Simulation summary

InGa3Al3N7 (R3m); GGA-PBEsol; hole mass (harmonic mean over directions): 0.620 m_e; shear modulus (Hill average): 96.25 GPa; Young's modulus (Hill average): 245.6 GPa; elastic constant C11: 338.1 GPa; elastic constant C12: 112.4 GPa
V4CN3 (Cmm2), using the Ta4CN3 cell parameters; r2SCAN meta-GGA; density of states within about 0.2 eV of the Fermi level: 0.754 states/eV per atom